Calculated properties

Q: What does r2SCAN give for a (100) slab of CdHgMg₂S₄ in Pmn2₁?
A: The surface energy is 0.47 J/m2.

Task: estimate the PBEsol, for the best-conducting or the mean polarisation result for Hf₆Sr₂BaN₉ in P3̄1m (wavelength: 633, thickness: 10).
Answer: energy of the lowest plasmon for the best-conducting or the mean polarisation 1.71 eV